DFT results

According to ωB97M-V/SMD//B3LYP-D4 with no outer waters, aqueous [WO2(C7H4O3)(OH)2]²⁻ (distorted octahedral, singlet, ligand bound by 1 carboxyl O and 1 phenolic O; ligand, in any protonation state: salicylate) has a Wiberg bond order from W to the ligand's phenolic O of 0.42, a Wiberg bond order from W to the ligand's carboxyl O of 0.30, a lowest Wiberg bond order from W to oxo of 1.55, a highest Wiberg bond order from W to oxo of 1.58, a lowest Wiberg bond order from W to hydroxide of 0.67 and a highest Wiberg bond order from W to hydroxide of 0.68.